1. Zr<sub>6</sub>N<sub>5</sub>O (C2/m, no. 12): PBEsol v<sub>t</sub> (polycrystal) 4.362 km s⁻¹, elastic Debye temperature θ<sub>D</sub> 634.2 K
2. Sn<sub>2</sub>Cu<sub>3</sub>PdCo<sub>2</sub> (Fmmm, no. 69): PET-OMat-S (machine-learned potential) v<sub>t</sub> (polycrystal) 1.910 km s⁻¹, elastic Debye temperature θ<sub>D</sub> 264.4 K
3. Ag<sub>3</sub>Pt<sub>2</sub>ScHf<sub>2</sub> (Amm2, no. 38): r²SCAN v<sub>t</sub> (polycrystal) 2.088 km s⁻¹, elastic Debye temperature θ<sub>D</sub> 261.3 K
4. MoNb<sub>2</sub>Ta<sub>3</sub> (Cmmm, no. 65): PET-OMAD-S (machine-learned potential) v<sub>t</sub> (polycrystal) 1.586 km s⁻¹, elastic Debye temperature θ<sub>D</sub> 207.5 K